Calculations on a C atom (in C2H6Ga; bonded to 3 H and Ga; one of 2 alike) of the adsorbed product of the step O-H* + GaMe3 → O-GaMe2* + CH4 on ZnO(10-10) (wurtzite), hydroxylated, with 3.0 terminal OH/nm², 3.0 bridging OH/nm² and 3.0 H<sub>2</sub>O/nm² (adsorption density 0.75 nm⁻²) with r2SCAN on r2SCAN+rVV10 geometries (remark: the product may have lower forms) yield a ground-state Bader charge of C of -0.43 e, a final-state partial charge on C from Bader analysis, including the charge of the core hole of -1.19 e and a ΔN<sub>Bader</sub> of the adsorbate (core-hole state minus ground state, overestimates charge transfer) of 0.13. With binary-encounter-Bethe (BEB) theory on G0W0 levels//ωB97X-D3(BJ), we obtain for gaseous SbHMe (name: hydrido(methyl)antimony) (remark: not checked against measurements) a Maxwellian electron-impact ionization rate coefficient at T<sub>e</sub> = 2 eV of 6e-16 m³/s, a Maxwellian electron-impact ionization rate coefficient at T<sub>e</sub> = 3 eV of 3.7e-15 m³/s, a Maxwellian electron-impact ionization rate coefficient at T<sub>e</sub> = 5 eV of 1.9e-14 m³/s and a Maxwellian electron-impact ionization rate coefficient at T<sub>e</sub> = 10 eV of 7.9e-14 m³/s. With r2SCAN+rVV10, we obtain for a surface Si atom (bonded to 3 Si, and to N of the adsorbate; 0.4 Å below the adsorbate-free surface's top heavy atom; one of 2 alike) beside intact adsorbed Hf(NEtMe)4 on Si(100)-p(2×2) (clean, buckled dimers) (adsorption density 0.42 nm⁻²) a length of the shortest silicon–silicon bond of 2.34 Å, a longest Si–Si bond length of 2.37 Å and a distance from surface Si to the bonded N atom of the adsorbate of 1.86 Å. With HSE06, we obtain for the tin–vacancy complex (Sn<sub>In</sub>–V<sub>P</sub>) in cubic indium(III) phosphide (space group F-43m) (charge +1, spin 1/2, about Cs symmetry, nucleus: P with 3 In at 2.57 Å and 1 Sn at 2.61 Å, 4.83 Å from the atom with the most spin) (remark: this charge is never the stable one; the isotropic part lacks core polarization) a ³¹P principal hyperfine coupling constant (smallest in magnitude) of 62.2 MHz, a ³¹P principal hyperfine coupling constant (intermediate in magnitude) of 63.0 MHz and a ³¹P principal hyperfine coupling constant (largest in magnitude) of 88.6 MHz. Calculations on an O vacancy near the interface of orthorhombic HfO2(100) on amorphous Al2O3 (1.0 Å into the amorphous Al2O3 from interface 2, at a site bonded to 2 Al + 1 Hf, Fermi level at the VBM of orthorhombic HfO2, against O2 molecules) with HSE06 (remark: one site in one model; a lower structure may be missing; not checked against measurements) yield a ΔE<sub>f</sub>, charge state +2 of -0.82 eV. Calculations on Ba on Al's site in GaAl3P4 (space group P-43m) (an ordered alloy) with DD-RSH-CAM yield a minimum Ba–P interatomic distance in charge state +2 of 2.95 Å, an off-center displacement of Ba (charge state +2) of 0.86 Å, a minimum Ba–P interatomic distance in charge state +1 of 2.84 Å, an off-center displacement of Ba (charge state +1) of 0.82 Å, a minimum Ba–P interatomic distance in charge state 0 of 2.82 Å and an off-center displacement of Ba (charge state 0) of 0.70 Å. With r2SCAN, we obtain for an O atom (bonded to 1 In and 2 Zn; 2.68 Å from the defect) at an O vacancy holding one H (charge -1; as H on metal; the missing O was bonded to 2 In and 2 Zn; nearest metals In at 1.7 Å, In at 2.1 Å, Zn at 2.3 Å, Zn at 2.3 Å and In at 3.2 Å) in amorphous indium gallium zinc oxide with an atomic ratio of In:Ga:Zn = 4:2:3 (remark: such values missed their lab check; a learned potential made the glass; metals trap two of the electrons, and in HSE06 such forms are almost never as stable as charge +1) a NQCC C_Q for ¹⁷O of 4.49 MHz and an EFG tensor asymmetry of 0.14. Calculations on the palladium interstitial (Pd<sub>i</sub>) in hafnon (hafnium orthosilicate) (in the lowest-energy configuration along its migration path) with r2SCAN (remark: not checked against measurements) yield a minimum principal component of the elastic dipole tensor for q = 0 (positive = expansive) of 13.0 eV, an intermediate eigenvalue of the elastic dipole tensor in charge state 0 (positive for lattice expansion) of 14.5 eV and a maximum eigenvalue of the elastic dipole tensor P<sub>ij</sub> for q = 0 (positive = expansive) of 18.2 eV. With TASK on r2SCAN+rVV10 geometries, we obtain for Te-site-doped 2H-MoTe<sub>2</sub> (P63/mmc) with an atomic ratio N/(Te + N) of 1.56% (4.1×10²⁰ cm⁻³) (layered crystal in bulk form, neutral dopant superlattice, r2SCAN+rVV10 cell parameters of the undoped host, SOC excluded) (remark: not checked against measurements; its carriers are neither clearly free nor bound) an energy of the K conduction valley above the CBM, undoped host of 0.027 eV, a change on doping in the energy of the conduction valley at K relative to the band edge of -0.080 eV and an E<sub>v</sub> − E<sub>v</sub>,K (undoped host) of 0.040 eV. With r2SCAN+rVV10, we obtain for ClF<sub>3</sub>/a-HfO<sub>2</sub> (6.7 F nm⁻²) (undissociated, 0.84 molecules/nm²) (remark: partly dissociated, with a bond stretched by over 18%; one small patch, and a learned potential made the glass; the surface is metastable, as it has a lower form; at best metastable, as a reacted form is lower in r2SCAN+rVV10) a surface distortion energy of 0.67 eV, an E(adsorbate in adsorbed geometry) − E(relaxed free adsorbate) of 0.79 eV, an adsorbate-surface interaction energy E<sub>int</sub> at the adsorbed geometry of -2.66 eV, an E<sub>c</sub>^nl contribution to E<sub>ads</sub> of -0.26 eV, a ΔZPE of adsorption of 0.03 eV and a maximum adsorbate vibrational wavenumber (harmonic approximation) of 673 1/cm. With PBEsol, we obtain for the band of the wag of H bonded to B and Si (mixed with the motion of the slab's own bonds; twist of BH2 bonded to two Si; one mode per cell) at the reacting site after the step B2H6(g) → BH3* + BH3(g) (at the two atoms of one dimer (bare Si and bare Si)) on H/Si<sub>0.25</sub>Ge<sub>0.75</sub>(001)-(2×1) (covered except at the reacting site) (lateral cell size 2.5 nm²) (remark: the product may have lower forms) a vibrational frequency in the harmonic approximation of 415 1/cm. Calculations on an ordered monolayer of the thiol C6H6S (R-SH → RS* + ½ H2, R = phenyl) on clean W(110) single-crystal surface (4.04 × 10¹⁴ molecules/cm², 2 per cell) with r2SCAN+rVV10 on rev-vdW-DF2 geometries (remark: not checked against measurements; a ring has leant over, and binds through its carbons) yield a reaction energy per molecule relative to the uncoated surface and gas-phase molecules (negative = favorable) of -3.00 eV.